Simulation summary

compound; symmetry; case; method; remark; isotropic ¹⁷O hyperfine coupling a [MHz]; axial ¹⁷O hyperfine coupling b (A∥ = a + 2b) [MHz]
monoclinic HfO2; P21/c; Ba on Hf's site next to C on O's site, charge +1, spin 1/2, on the O site with 3 Hf at a mean 2.08 Å, about C1 symmetry, nucleus: O with 1 C at 1.42 Å and 3 Hf at 2.21 to 2.35 Å, 1.42 Å from the atom with the most spin; r2SCAN on HSE06 geometries; "this charge is never the stable one; in a test radical the isotropic part was over 25% off the all-electron value"; -23.0; -13.6
theta-aluminium oxide; -; nearest-neighbor N(O)–v(O) pair, charge 0, spin 1/2, on the O site with 3 Al at a mean 1.83 Å and the O site with 4 Al at a mean 1.93 Å, about Cs symmetry, nucleus: O with 3 Al at 1.75 to 1.88 Å, 1.75 Å from the atom with the most spin, mean of 2 alike; r2SCAN on HSE06 geometries; "this charge is never the stable one; in a test radical the isotropic part was over 25% off the all-electron value"; -34.4; -6.56